At the optPBE-vdW level, the (110) surface of Cs2ThH2S4 [P-1] (6.5 Å film) shows an electron affinity χ of 2.5 eV.
According to PBEsol, the (001) monoclinic MgZrTiO₅ surface [C2/m, no. 12] (d_slab = 10.2 Å) has a VBM depth below vacuum of 5.8 eV.
At the sX-LDA level, the (101̄0) hexagonal Rb₂NaP surface [P6₃/mmc, no. 194] (d_slab = 13.7 Å) shows an electron affinity χ of 2.5 eV.
According to PBEsol, the (110) surface of V3CoNi2 [P4/mmm] (5.3 Å film) has a surface energy per unit area of 3.0 J m-2.
At the r2SCAN level, Ga substituting for Fe in FeIrO4 [I41md] (1 in 4) shows a net μ_spin per cell of 4.061 μB and a maximum spin magnetic moment on a single atom of 3.736 μB.
According to PBEsol, the (100) orthorhombic ScNiCu surface [Cmcm, no. 63] (d_slab = 5.9 Å) has a surface energy per unit area of 1.8 J m-2.
At the PBEsol level, sulfur at the oxygen position (4-fold site) in perovskite ZnGeO₃ [Pnma, no. 62] (1 of 24 replaced) shows an energy of substitution of 3.6 eV.
According to BEEF-vdW, Hf substituting for Ca in CaY2Al9 [R-3m] (1 in 4) has a DOS within ~0.4 eV of E_F of 0.478 states/eV per atom.